Simulation summary

## Y4N2Te2S [C2/m], at 600 K
r2SCAN results
phonon frequency below which 50% of the heat is carried for a grain size of 100 nm: 69 cm-1
phonon frequency below which 90% of the heat is carried for a grain size of 100 nm: 219 cm-1

## CdIn2SnAs4 [No. 121], p-type conduction
r2SCAN with spin–orbit coupling results
remark: The undoped crystal's own electrons and holes change the coefficient by 10 μV/K or more up to 10¹⁹ per cm³ at 300 K, up to 10¹⁹ at 600 K and up to 10²⁰ at 900 K, and the second set's often at heavier doping and lower temperature too. Those values, of which some even have their sign reversed, hang on the gap, and on giving electrons and holes the same relaxation time. r2SCAN usually makes a gap too narrow. HSE06 gives these bands a gap of 0.30 eV
thermopower at 600 K for a doping level of 1e+18 cm⁻³: -44 uV/K
thermopower at 600 K for a doping level of 1e+19 cm⁻³: 175 uV/K
thermopower at 600 K for a doping level of 1e+20 cm⁻³: 184 uV/K
thermopower at 600 K for a doping level of 1e+21 cm⁻³: 79 uV/K